Simulation summary

K2Cu2ThS4 (No. 12) was studied in r²SCAN, where its volumetric mass density equals 4.51 g/cm³, its formation energy with respect to competing phases equals 1 meV per atom and its cohesive energy equals 4.45 eV/atom.
Within r²SCAN, Ta36AuSi17C18 (No. 187) is found to have a volumetric mass density of 12.39 g/cm³, a formation energy with respect to competing phases of 82 meV per atom, a cohesive energy of 7.59 eV/atom and a DOS at the Fermi level of 0.29 per eV per atom.
Within r²SCAN, LaPa3N4 (No. 65) is found to have a volumetric mass density of 11.70 g/cm³, a formation energy with respect to competing phases of 55 meV per atom, a cohesive energy of 6.99 eV/atom and a DOS at the Fermi level of 0.59 per eV per atom.
Within r²SCAN, HfMoO4 (No. 14) is found to have a volumetric mass density of 8.47 g/cm³, a formation energy with respect to competing phases of 99 meV per atom and a cohesive energy of 6.76 eV/atom.
Within r2SCAN+rVV10, Li4CdGe2Te2Se5 (Cc) is found to have a volumetric mass density of 4.29 g/cm³, a formation energy with respect to competing phases of 13 meV per atom and a cohesive energy of 3.26 eV/atom.
Within r²SCAN, Ti3Ru6AlSi2 (Fddd) is found to have a volumetric mass density of 8.57 g/cm³, a formation energy with respect to competing phases of -5 meV per atom, a cohesive energy of 6.33 eV/atom and a DOS at the Fermi level of 0.43 per eV per atom.
Within r2SCAN+rVV10, Hf2Pt2SnGe (Pmn21) is found to have a volumetric mass density of 14.46 g/cm³, a formation energy with respect to competing phases of 250 meV per atom, a cohesive energy of 6.35 eV/atom and a DOS at the Fermi level of 0.05 per eV per atom.
PdPt3Sc4O14 (No. 53) was studied in r²SCAN, where its volumetric mass density equals 7.62 g/cm³, its formation energy with respect to competing phases equals -2 meV per atom and its cohesive energy equals 5.63 eV/atom.
Within r²SCAN, Sr7Mg5Si8O28 (No. 1) is found to have a volumetric mass density of 3.58 g/cm³, a formation energy with respect to competing phases of 27 meV per atom and a cohesive energy of 6.07 eV/atom.
Within r²SCAN, ThAgAsO (No. 139) is found to have a volumetric mass density of 9.66 g/cm³, a formation energy with respect to competing phases of 105 meV per atom, a cohesive energy of 5.57 eV/atom and a DOS at the Fermi level of 0.53 per eV per atom.
Within r²SCAN, KLaF4 (No. 62) is found to have a volumetric mass density of 4.45 g/cm³, a formation energy with respect to competing phases of -37 meV per atom and a cohesive energy of 5.41 eV/atom.
Within r²SCAN, GdNb4Se8 (P63/mmc) is found to have a volumetric mass density of 6.27 g/cm³, a formation energy with respect to competing phases of -10 meV per atom, a cohesive energy of 5.11 eV/atom and a DOS at the Fermi level of 0.24 per eV per atom.
Within r2SCAN+rVV10, Ni2SnI6 (No. 160) is found to have a volumetric mass density of 5.58 g/cm³, a formation energy with respect to competing phases of 47 meV per atom and a cohesive energy of 2.80 eV/atom.
Al2Cr3N6 (No. 182) was studied in r²SCAN, where its volumetric mass density equals 5.29 g/cm³, its formation energy with respect to competing phases equals 259 meV per atom and its cohesive energy equals 5.02 eV/atom.
Within r²SCAN, Sr6PtTi5O18 (C2/m) is found to have a volumetric mass density of 5.77 g/cm³, a formation energy with respect to competing phases of -2 meV per atom and a cohesive energy of 6.20 eV/atom.
Within r²SCAN, TmTa2Pt15Sn2 (No. 123) is found to have a volumetric mass density of 19.00 g/cm³, a formation energy with respect to competing phases of 10 meV per atom and a DOS at the Fermi level of 0.17 per eV per atom.